Simulation summary

We ran r²SCAN-D4//ωB97X-D3(BJ) on gaseous WSF4 (name: tetrafluorosulfidotungsten) (remark: not checked against measurements) and found that its IE_v is 11.49 eV, its adiabatic ionisation energy is 10.90 eV, its vertical electron affinity is 1.60 eV, its adiabatic electron affinity EA_ad is 2.05 eV and its anion vertical electron detachment energy (VEDE) is 2.52 eV.
When In2Au2Ba [Pnma] (r2SCAN structure, axes b < a < c) is calculated with r²SCAN + spin-orbit coupling, the specific Sharvin conductance, (111) plane is 0.411 ×10¹⁵ S/m².
When polar orthorhombic (Pca21) Hf0.5Zr0.5O2 with Gd on 6.25% of the cation sites and compensating vacancies on 1.56% of the O sites ((111) film at 0% biaxial strain, one quasi-random Hf15Zr15Gd2O63 cell, uniform polarization reversal with the polar and spacer layers swapping roles) is calculated with DFT-LDA (remark: not checked against measurements), the ΔE_sw (switching barrier) is 42.2 meV per formula unit, the relative energy of the reversed state (initial state = 0, dopants not redistributed) is 19.6 meV per formula unit and the spontaneous polarization P_s (half the switched charge along c) is 50.8 μC/cm².
We ran optB88-vdW//rev-vdW-DF2 on the elementary step SiHN(C(CH3)(NCH3))(CH3)* → SiH* + Me-amd* on the (111) surface of nickel (Me-amd: N,N'-dimethylacetamidinate) (remark: not checked against measurements) and found that its ΔE of reaction with adsorbates at infinite separation is -0.02 eV.
We ran ωB97X-D3(BJ) on gaseous Ru(EtCp)Me(CO)2⁻ (doublet, anion of: dicarbonyl(ethylcyclopentadienyl)(methyl)ruthenium) and found that its ZPE is 5.243 eV.
When gaseous CH2FBr (name: bromofluoromethane) is calculated with ωB97M-V//ωB97X-D3(BJ) (remark: not checked against measurements; spin-contaminated), the vertical detachment energy of the anion (weakly bound fragments) is 3.54 eV.
We ran r²SCAN + T-matrix on Ga at a substitutional site in elemental silicon (Si) (charge -1) (remark: not checked against measurements) and found that its frequency of resonant phonon scattering is 3.1 THz.
When a surface Si atom (bonded to 3 O, and to F of the adsorbate; 2.3 Å below the adsorbate-free surface's top heavy atom) beside reacted F2 (split into CH3F (with CH3 from the slab, with no bond to the surface) and F (on Si)) on (101) face of alpha-cristobalite (SiO2) bearing 4.9 silicon-bonded CH3 groups per square nanometer (coverage 0.61 per nm²) is calculated with r²SCAN ΔSCF on r²SCAN+rVV10 geometries (remark: its lab check passed, but had no case like this; other products may be lower), the Si 2p3/2 binding energy (referenced to the vacuum level of the adsorbate-free surface, calibrated to one measured line) is 108.17 eV, the Si 2p3/2 BE shift from the substrate signal is 0.71 eV, the Si 2p3/2 BE shift from the substrate line (initial-state part only) is 0.44 eV and the core-hole screening contribution to the Si 2p3/2 BE shift relative to the substrate signal is 0.27 eV.